skutterudite cobalt triarsenide (space group Im-3) | HSE | calculated E_g^dir: 0.69 eV; vs observed: band gap = 0.25 eV (thermal gap, approximate)
Al1 Cd2 Li1 P4 Si1 (space group C2) | r²SCAN | magnetization M: 0.00 μB per atom
TiFeIrAl (space group F-43m), (110) surface, no spin | r²SCAN | vacuum work function: 4.60 eV
NH4InSeS (space group P212121) | r2SCAN+rVV10 | volume: 15.2 Å³ per atom
Ce2 S7 Si2 (space group P-1) | r²SCAN | volume: 22.7 Å³ per atom
C1 N1 Th1 (space group C2/m) | r²SCAN | volumetric mass density: 8.38 g/cc | energy relative to the most stable decomposition products: 31 meV per atom | cohesive energy: 7.26 eV atom⁻¹
Ac1 Rb1 Te2 (space group R-3m) | HSE | enthalpy of formation: -1.72 eV atom⁻¹
F1 O5 Ti2 Y1 (space group Pnma) | HSE | calculated E_g^dir: 4.69 eV | volumetric mass density: 4.61 g/cc | energy relative to the most stable decomposition products: 15 meV per atom
Ag3 Ge2 Na1 O6 (space group P6322), gap: HSE06, wavelength: 589, thickness: 500 | r2SCAN with independent particles and HSE06's gap, at long wavelengths | independent-particle refractive index in the long-wavelength limit: 2.22 | long-wavelength birefringence in the independent-particle approximation: 0.034
N1 Sr3 Te1(100) slab (space group Cmcm) | r²SCAN | surface energy γ: 0.37 J m-2
α-zinc pyrovanadate (space group C2/c) | HSE | calculated energy gap: 4.04 eV
Al1 As1 Ga5 Sb5 (space group P3m1) | r2SCAN+rVV10 | enthalpy of formation: -0.24 eV atom⁻¹
Ge10 O26 Si3 (space group P42/mnm) | r²SCAN | magnetization M: 0.00 μB per atom
Mg2 Pd1 Rh1 (space group Fm-3m) | r²SCAN | volumetric mass density: 7.10 g/cc | energy relative to the most stable decomposition products: -5 meV per atom | cohesive energy: 3.87 eV atom⁻¹ | density of states at the Fermi level: 0.25 per eV per atom
La2 Mg1 S4 (space group Fd-3m), Ca_{La} | the study of a defect (r2SCAN, against HSE06's band edges, with one trapped carrier's self-interaction removed) | mid-gap defect formation energy in the most favourable chemical-potential limit: 0.64 eV
B1 Li1 O6 Si2 (space group I-42d) | r²SCAN | magnetization M: 0.00 μB per atom
Cd2Nb2O7 (cadmium pyroniobate) (space group I41md) | HSE | calculated energy gap: 3.59 eV
CdI2-type silicon disulfide | HSE06+D3 | magnetization M: 0.00 μB per atom
Ba1 Cs1 H3 (space group Pnma) | r²SCAN | bulk modulus B_0: 16 GPa
Br1 Cl1 Si1(120) slab (space group Cmcm) | r2SCAN+rVV10 | VBM depth below vacuum: 6.00 eV
U4V2O13(SeO4)4 (space group P-1) | HSE | calculated E_g^dir: 3.78 eV
C3 Ge2 Ti4(01-18) slab (space group R-3m) | r²SCAN | surface energy γ: 1.59 J m-2
Pt21 Ru3 Y8 (space group Fm-3m), B_{i} | r²SCAN | E_b of one added B atom: 3.01 eV | ΔV_rel(B_i): 2.5 Å^3 | ΔM_tot of the cell on adding one B atom: -2.88 μ_B
TiFeOs2Al2 (space group Cmmm) | r²SCAN | calculated energy gap: 0.00 eV